formula & theory & remark & zero-point correction to the barrier to pass through the sheet from where it lands [eV] \\
\hline
single sulfur atom on a perfect, unsupported hexagonal SiO2 double layer & r²SCAN+rVV10 & the atom probably desorbs more easily than it passes & 0.02 \\
one phosphorus atom on defect-free free-standing single-layer hexagonal BN & r²SCAN+rVV10 & bonds of the sheet break open; the guest pulls one of the sheet's atoms from its place; the atom probably desorbs more easily than it passes; assumes that the spin changes freely & 0.07 \\
single N atom on a pristine freestanding 1H-WS2 monolayer & r²SCAN+rVV10 & bonds of the sheet break open; a trap on the path costs more to leave; the atom probably desorbs more easily than it passes & 0.02 \\
single S atom on a pristine freestanding 1H-WS2 monolayer & r²SCAN+rVV10 & bonds of the sheet break open; the guest pulls one of the sheet's atoms from its place; the atom probably desorbs more easily than it passes; changing places with one of the sheet's atoms may be far easier; changing places with one of the sheet's atoms is probably far easier & 0.03 \\
one Cl atom on free-standing pristine monolayer h-BN & r²SCAN+rVV10 & bonds of the sheet break open; the atom probably desorbs more easily than it passes & 0.03 \\
one Si atom on free-standing graphene with a divacancy & r²SCAN+rVV10 & a trap on the path costs more to leave; only between two bound sites, not for getting free & -0.01 \\